Calculated properties

According to hybrid DFT (HSE06), a Sb_i center in hexagonal La2O3 (in the lowest form on its migration path) (remark: not checked against measurements) has a P_min (q = -1, E_F at VBM), lowest principal value of the elastic dipole tensor P_ij (P > 0 for expansion) of 21.8 eV, an elastic dipole tensor, middle principal component, q = -1, E_F at VBM, positive if the defect expands the lattice of 26.7 eV and a P_max(q = -1, E_F = E_VBM), largest eigenvalue of the elastic dipole tensor (positive = expansion) of 49.0 eV.
At the DD-r2SCAN level, a B_Si center in 4H-SiC (in its lowest form at each charge) (remark: not checked against measurements) shows a P_min (q = -1, E_F at VBM), lowest principal value of the elastic dipole tensor P_ij (P > 0 for expansion) of -10.4 eV, an elastic dipole tensor, middle principal component, q = -1, E_F at VBM, positive if the defect expands the lattice of -10.4 eV and a P_max(q = -1, E_F = E_VBM), largest eigenvalue of the elastic dipole tensor (positive = expansion) of -5.8 eV.
According to DFT (r2SCAN), V_C-Si_C in diamond (C) (in its lowest form at each charge) has a P_min (q = -2, E_F at VBM), lowest principal value of the elastic dipole tensor P_ij (P > 0 for expansion) of -24.4 eV, an elastic dipole tensor, middle principal component, q = -2, E_F at VBM, positive if the defect expands the lattice of 25.4 eV and a P_max(q = -2, E_F = E_VBM), largest eigenvalue of the elastic dipole tensor (positive = expansion) of 25.4 eV.
At the DFT (r2SCAN) level, a Pt_Si center in β-Si3N4 (in its lowest form at each charge) (remark: not checked against measurements) shows a minimum principal component of the elastic dipole tensor for q = 0 (positive = expansive) of -1.7 eV, a second-largest principal component of the elastic dipole tensor for charge state 0 (positive if the defect expands the lattice) of 8.1 eV and a largest principal value of the elastic dipole tensor in charge state 0 (positive for lattice expansion) of 23.5 eV.
At the DFT (r2SCAN) level, V_Al-O_N in w-AlN (in its lowest form at each charge) (remark: the spin is unsure; not checked against measurements) shows a minimum principal component of the elastic dipole tensor for q = 0 (positive = expansive) of 0.3 eV, a second-largest principal component of the elastic dipole tensor for charge state 0 (positive if the defect expands the lattice) of 0.5 eV and a largest principal value of the elastic dipole tensor in charge state 0 (positive for lattice expansion) of 6.3 eV.
At the DFT (PBEsol) level, a B_i center in alpha-quartz GeO2 (P3_121, no. 152) (in the lowest form on its migration path) (remark: not checked against measurements) shows a P_min (q = +1, E_F at VBM), lowest principal value of the elastic dipole tensor P_ij (P > 0 for expansion) of -1.9 eV, an elastic dipole tensor, middle principal component, q = +1, E_F at VBM, positive if the defect expands the lattice of 1.3 eV and a P_max(q = +1, E_F = E_VBM), largest eigenvalue of the elastic dipole tensor (positive = expansion) of 8.1 eV.
At the hybrid DFT (HSE06) level, a V_P center in zinc-blende GaP (F-43m, no. 216) (in its lowest form at each charge) (remark: not checked against measurements) shows a P_min (q = +1, E_F at VBM), lowest principal value of the elastic dipole tensor P_ij (P > 0 for expansion) of -7.6 eV, an elastic dipole tensor, middle principal component, q = +1, E_F at VBM, positive if the defect expands the lattice of -1.9 eV and a P_max(q = +1, E_F = E_VBM), largest eigenvalue of the elastic dipole tensor (positive = expansion) of -0.2 eV.
According to DFT (r2SCAN), a Si_Co center in B20 CoSi (P2_13, no. 198) (remark: not checked against measurements) has a P_min, lowest principal value of the elastic dipole tensor P_ij (P > 0 for expansion) of 7.7 eV, an intermediate eigenvalue of the elastic dipole tensor (positive for lattice expansion) of 7.7 eV and an elastic dipole tensor, max. principal value (> 0 for expansion) of 10.4 eV.
At the DFT (r2SCAN) level, a Rh_Hf center in hafnium zirconium oxide (HfZrO4) (Pc, no. 7) (an ordered alloy, in its lowest form at each charge) (remark: the supercell may bias an open shell's anisotropy; not checked against measurements) shows a P_min (q = +1, E_F at VBM), lowest principal value of the elastic dipole tensor P_ij (P > 0 for expansion) of -6.5 eV, an elastic dipole tensor, middle principal component, q = +1, E_F at VBM, positive if the defect expands the lattice of 0.5 eV and a P_max(q = +1, E_F = E_VBM), largest eigenvalue of the elastic dipole tensor (positive = expansion) of 7.4 eV.
According to hybrid DFT (HSE06), interstitial O in cubic Y2O3 (Ia-3) (in its lowest form at each charge) (remark: not checked against measurements) has a P_min (q = -2, E_F at VBM), lowest principal value of the elastic dipole tensor P_ij (P > 0 for expansion) of 8.4 eV, an elastic dipole tensor, middle principal component, q = -2, E_F at VBM, positive if the defect expands the lattice of 11.4 eV and a P_max(q = -2, E_F = E_VBM), largest eigenvalue of the elastic dipole tensor (positive = expansion) of 11.4 eV.
According to DFT (r2SCAN), H_i-V_Mg in periclase (MgO) (in its lowest form at each charge) (remark: not checked against measurements) has a P_min (q = -1, E_F at VBM), lowest principal value of the elastic dipole tensor P_ij (P > 0 for expansion) of 0.0 eV, an elastic dipole tensor, middle principal component, q = -1, E_F at VBM, positive if the defect expands the lattice of 3.6 eV and a P_max(q = -1, E_F = E_VBM), largest eigenvalue of the elastic dipole tensor (positive = expansion) of 3.6 eV.
According to DD-r2SCAN, H_i-H_i in CuAu-I ordered InGaAs2 (P-4m2, no. 115) (an ordered alloy, in its lowest form at each charge) (remark: not checked against measurements) has a minimum principal component of the elastic dipole tensor for q = 0 (positive = expansive) of 2.5 eV, a second-largest principal component of the elastic dipole tensor for charge state 0 (positive if the defect expands the lattice) of 2.5 eV and a largest principal value of the elastic dipole tensor in charge state 0 (positive for lattice expansion) of 2.8 eV.
According to DFT (PBEsol), a Zn_i center in copper oxide (Cu2O) (Pn-3m, no. 224) (in the lowest form on its migration path) (remark: a rival form or path lies close; not checked against measurements) has a minimum principal component of the elastic dipole tensor for q = 0 (positive = expansive) of -4.1 eV, a second-largest principal component of the elastic dipole tensor for charge state 0 (positive if the defect expands the lattice) of -1.6 eV and a largest principal value of the elastic dipole tensor in charge state 0 (positive for lattice expansion) of -0.2 eV.
At the hybrid DFT (HSE06) level, an O_N center in wurtzite GaN (in its lowest form at each charge) (remark: not checked against measurements) shows a P_min (q = +1, E_F at VBM), lowest principal value of the elastic dipole tensor P_ij (P > 0 for expansion) of -1.0 eV, an elastic dipole tensor, middle principal component, q = +1, E_F at VBM, positive if the defect expands the lattice of 1.9 eV and a P_max(q = +1, E_F = E_VBM), largest eigenvalue of the elastic dipole tensor (positive = expansion) of 1.9 eV.
At the hybrid DFT (HSE06) level, Sb on Zr's site in monoclinic ZrO2 (P21/c) (in its lowest form at each charge) (remark: not checked against measurements) shows a P_min (q = +1, E_F at VBM), lowest principal value of the elastic dipole tensor P_ij (P > 0 for expansion) of -8.5 eV, an elastic dipole tensor, middle principal component, q = +1, E_F at VBM, positive if the defect expands the lattice of -0.9 eV and a P_max(q = +1, E_F = E_VBM), largest eigenvalue of the elastic dipole tensor (positive = expansion) of 7.2 eV.
At the DFT (PBEsol) level, an Au_i center in o-HfO2 (Pca2_1, no. 29) (in the lowest form on its migration path) (remark: a rival form or path lies close; not checked against measurements) shows a P_min (q = +3, E_F at VBM), lowest principal value of the elastic dipole tensor P_ij (P > 0 for expansion) of 21.9 eV, an elastic dipole tensor, middle principal component, q = +3, E_F at VBM, positive if the defect expands the lattice of 25.2 eV and a P_max(q = +3, E_F = E_VBM), largest eigenvalue of the elastic dipole tensor (positive = expansion) of 45.0 eV.